Calculated properties

r2SCAN on HSE06 geometries run on wurtzite aluminum nitride (space group #186), substitutional Zr impurity at the Al site neighboring a substitutional Ca impurity at the Al site, charge -1, spin 1/2, about Cs symmetry, nucleus: Al with 4 N at 1.84 to 1.90 Å, 3.21 Å from the atom with the most spin, mean of 2 alike (remark: the isotropic part lacks core polarization) finished: ²⁷Al Fermi contact coupling A_iso = 39.8 MHz, axial part b of the aluminum-27 hyperfine interaction (A∥ = A_iso + 2b) = 2.02 MHz